Calculated properties

Q: What does r2SCAN with semicore states give for an In atom (bonded to 6 O at 2.06 to 2.50 Å) in amorphous InGaZnO4 (defect-free, quenched sample 7) (remark: such values missed their lab check, which had only other elements; a learned potential made the glass)?
A: The nuclear quadrupole interaction constant C_Q(¹¹⁵In) is 337 MHz.